CaAgAs (calcium silver arsenide) [#189], (0001) in-plane biaxial strain of +1.6%, no out-of-plane cell relaxation
functional: GGA-PBE
lowest ω_opt(Γ) (< 0 if imaginary): 64.00 cm^-1

hexagonal-diamond Ge [P63/mmc], -1.6% biaxial strain in the (10-10) plane
functional: GGA-PBEsol
remark: doubtful: the k-mesh, or the interpolation on it, may be too coarse
lowest ω_opt(Γ) (< 0 if imaginary): 44.07 cm^-1